Calculated properties

PET-OMAD-S (machine-learned potential) predicts that ZrTiPd [P4/mmm, no. 123] has a Hill shear modulus of 46.54 GPa, a Hill Young's modulus EH of 124.7 GPa, a C11 of 184.2 GPa, a C12 of 97.71 GPa, a C13 of 115.8 GPa and a C33 of 145.7 GPa.

r2SCAN gives K2TaNbO6 [Fm-3m, no. 225] a Hill shear modulus of 129.7 GPa, a Hill Young's modulus EH of 320.6 GPa, an E_mix (ref. KTaO3 and KNbO3, both Pm-3m) of 0.425 meV per atom, a VRH Poisson's ratio of 0.236, a speed of sound (longitudinal, polycrystalline) of 8.024 km s⁻¹ and an isotropic aggregate VS of 4.718 km s⁻¹.

PET-MAD-S 1.6 (machine-learned potential) predicts that FrAuSe [Cmcm, no. 63] (remark: doubtful: it relaxed to a cell whose proportions differ from the given one's by over 8%) has a Hill shear modulus of 8.33 GPa, a Hill Young's modulus EH of 20.23 GPa and a VRH Poisson's ratio of 0.215.

MACE-MPA-0+D3(BJ) (machine-learned potential) gives In2TeSe [P63mc, no. 186] a Hill shear modulus of 10.68 GPa, a Hill Young's modulus EH of 28.02 GPa, a C11 of 49.79 GPa, a C12 of 19.19 GPa, a C13 of 12.20 GPa and a C33 of 39.20 GPa.

PET-OMAD-S (machine-learned potential) gives Pd6CuAg3Sb2 [Cm] a Hill shear modulus of 42.11 GPa, a Hill Young's modulus EH of 115.1 GPa, a highest zone-center phonon frequency of the computed cell of 201.5 cm-1, an E_mix (ref. Pd3Ag2Sb and Pd3Cu2Sb, both Cmmm) of 11.09 meV per atom, a VRH Poisson's ratio of 0.367 and a speed of sound (longitudinal, polycrystalline) of 4.240 km s⁻¹.

PET-OMat-S (machine-learned potential) predicts that Zr4TiN5 [R-3m, no. 166] has a Hill shear modulus of 135.1 GPa, a Hill Young's modulus EH of 341.3 GPa, a C11 of 405.1 GPa, a C12 of 142.2 GPa, a C13 of 167.9 GPa and a C33 of 393.7 GPa.

r2SCAN gives Cs3K2RbS6 [Imm2, no. 44] a Hill shear modulus of 3.94 GPa, a Hill Young's modulus EH of 10.79 GPa, an E_mix (ref. CsRbS2 and CsKS2, both Imm2) of -0.164 meV per atom, a VRH Poisson's ratio of 0.368, a speed of sound (longitudinal, polycrystalline) of 2.672 km s⁻¹ and an isotropic aggregate VS of 1.219 km s⁻¹.

EAM (force field) predicts that Fe2PtNi6 [C2/m, no. 12] has a Hill shear modulus of 64.85 GPa, a Hill Young's modulus EH of 173.6 GPa, a VRH Poisson's ratio of 0.338, a speed of sound (longitudinal, polycrystalline) of 4.944 km s⁻¹, an isotropic aggregate VS of 2.445 km s⁻¹ and a θD^el of 365.1 K.

PET-OMat-S (machine-learned potential) gives TaW2MoN4 [P-6m2] a Hill shear modulus of 221.1 GPa, a Hill Young's modulus EH of 553.1 GPa, a C11 of 637.5 GPa, a C12 of 259.0 GPa, a C13 of 194.0 GPa and a C33 of 766.0 GPa.

PET-OMat-S (machine-learned potential) predicts that PtGaSi [P4/nmm] has a Hill shear modulus of 15.41 GPa, a Hill Young's modulus EH of 44.11 GPa, a C11 of 120.1 GPa, a C12 of 98.68 GPa, a C13 of 99.76 GPa and a C33 of 120.5 GPa.

PET-OMAD-S (machine-learned potential) gives Sc3Si5 [P-62m, no. 189] a Hill shear modulus of 75.41 GPa, a Hill Young's modulus EH of 181.2 GPa, a C11 of 202.6 GPa, a C12 of 49.25 GPa, a C13 of 55.64 GPa and a C33 of 183.4 GPa.

PET-OMat-S (machine-learned potential) gives Cd5Hg3Te8 [P-4] a Hill shear modulus of 13.17 GPa, a Hill Young's modulus EH of 34.91 GPa, a C11 of 43.42 GPa, a C12 of 28.27 GPa, a C13 of 28.16 GPa and a C33 of 43.47 GPa.

MACE-MPA-0 (machine-learned potential) gives Co2PtCu4 [P1, no. 1] a Hill shear modulus of 61.63 GPa, a Hill Young's modulus EH of 163.7 GPa, a highest zone-center phonon frequency of the computed cell of 216.3 cm-1, an E_mix (ref. Pt3Cu4 and Co3Cu4, both R3) of -13.64 meV per atom, a VRH Poisson's ratio of 0.328 and a speed of sound (longitudinal, polycrystalline) of 4.685 km s⁻¹.

PET-OMat-S (machine-learned potential) gives Ca3CuIn3Si2 [P-62m, no. 189] a Hill shear modulus of 36.58 GPa, a Hill Young's modulus EH of 88.62 GPa, a C11 of 96.31 GPa, a C12 of 26.76 GPa, a C13 of 30.62 GPa and a C33 of 92.02 GPa.

MEAM (force field) predicts that Fe5CoNi4 [P4/m, no. 83] (remark: doubtful: it relaxed to a cell whose proportions differ from the given one's by over 8%) has a Hill shear modulus of 69.31 GPa, a Hill Young's modulus EH of 185.1 GPa, a C11 of 271.5 GPa, a C12 of 154.8 GPa, a C13 of 134.0 GPa and a C33 of 301.1 GPa.

PBEsol gives CdZnHg2Se3Te [Cm] a Hill shear modulus of 16.20 GPa, a Hill Young's modulus EH of 43.93 GPa, a highest zone-center phonon frequency of the computed cell of 195.1 cm-1, an E_mix (ref. CdHg3Se3Te and CdZn3Se3Te, both R3m) of 4.307 meV per atom, a VRH Poisson's ratio of 0.356 and a speed of sound (longitudinal, polycrystalline) of 3.243 km s⁻¹.

PET-OMAD-S (machine-learned potential) predicts that VPt4 [I4/m, no. 87] has a Hill shear modulus of 99.27 GPa, a Hill Young's modulus EH of 265.9 GPa, a C11 of 394.5 GPa, a C12 of 196.2 GPa, a C13 of 232.6 GPa and a C33 of 371.5 GPa.

r2SCAN gives Sc7Ga5Ge6O30 [P1, no. 1] a Hill shear modulus of 65.73 GPa, a Hill Young's modulus EH of 173.5 GPa, an E_mix (ref. Sc2GeO5 and Ga2GeO5, both C2/c) of 25.17 meV per atom, a VRH Poisson's ratio of 0.320, a speed of sound (longitudinal, polycrystalline) of 7.388 km s⁻¹ and an isotropic aggregate VS of 3.801 km s⁻¹.

PET-OMat-S (machine-learned potential) gives Sr2Cu [I4/mcm, no. 140] a Hill shear modulus of 9.26 GPa, a Hill Young's modulus EH of 24.10 GPa, a C11 of 38.03 GPa, a C12 of 10.87 GPa, a C13 of 12.07 GPa and a C33 of 35.61 GPa.

PET-MAD-S 1.6 (machine-learned potential) gives Li3MgRh4Zn4 [Cm, no. 8] a Hill shear modulus of 39.69 GPa, a Hill Young's modulus EH of 105.8 GPa, a highest zone-center phonon frequency of the computed cell of 434.3 cm-1, an E_mix (ref. MgRhZn and LiRhZn, both Amm2) of 14.97 meV per atom, a VRH Poisson's ratio of 0.334 and a speed of sound (longitudinal, polycrystalline) of 4.634 km s⁻¹.

PET-OMat-S (machine-learned potential) predicts that HfCrP [P-62m, no. 189] has a Hill shear modulus of 127.7 GPa, a Hill Young's modulus EH of 313.2 GPa, a C11 of 350.4 GPa, a C12 of 119.4 GPa, a C13 of 115.0 GPa and a C33 of 317.2 GPa.

PET-OMat-S+D3(BJ) (machine-learned potential) predicts that Mg4HgSeTe4 [I-4] has a Hill shear modulus of 12.08 GPa, a Hill Young's modulus EH of 32.93 GPa, a C11 of 52.97 GPa, a C12 of 31.66 GPa, a C13 of 35.54 GPa and a C33 of 49.29 GPa.

MACE-MPA-0 (machine-learned potential) predicts that Co5Ga6 [Immm, no. 71] has a Hill shear modulus of 73.45 GPa, a Hill Young's modulus EH of 189.8 GPa, a VRH Poisson's ratio of 0.292, a speed of sound (longitudinal, polycrystalline) of 5.439 km s⁻¹, an isotropic aggregate VS of 2.948 km s⁻¹ and a θD^el of 419.4 K.

PET-OMAD-S (machine-learned potential) gives CaPtAl4 [Cmcm, no. 63] a Hill shear modulus of 39.80 GPa, a Hill Young's modulus EH of 102.1 GPa, a VRH Poisson's ratio of 0.283, a speed of sound (longitudinal, polycrystalline) of 5.065 km s⁻¹, an isotropic aggregate VS of 2.786 km s⁻¹ and a θD^el of 349.4 K.